* ordered Hf₀.₅Zr₀.₅S₂ (C2/m): PBE+D3(BJ) energy of formation -1.70 eV/atom
* lithium molybdenum carbide (LiMoC₂) (R3̄m), (112̄0) face, 9.2 Å film: DFT-r2SCAN calculated band gap 0.00 eV
* Al4PAs3 (Amm2), Sn substituting for As (site 2 of 2), 1 in 12: DFT-r2SCAN (remark: doubtful: it includes the strain energy of another functional's geometry) substitution energy 2.91 eV
* HfGa2-type Al₂Ti(001) surface, 18.2 Å film: r²SCAN+rVV10 (remark: doubtful: it includes the strain energy of another functional's geometry) surface energy 1.91 J/m2
* Al₂BP₃(100) surface (I4̄m2), 7.2 Å film: DFT-PBEsol ionization energy 5.10 eV
* ordered GeS₀.₂Se₀.₄Te₀.₄(112̄0) surface (R3m), 4.0 Å film: DFT-PBEsol calculated band gap 0.77 eV
* boron nitride, 2D slab: DFT (LDA) calculated widest gap near the Fermi level 4.598 eV, calculated gap between filled and empty levels 4.598 eV
* tetragonal PbTiO3 (P4mm), neutral O vacancy (next to 1 Ti), 30-atom cell, from the pure elements: DFT-PBE (remark: doubtful: it includes the strain energy of another functional's geometry) defect formation energy 4.76 eV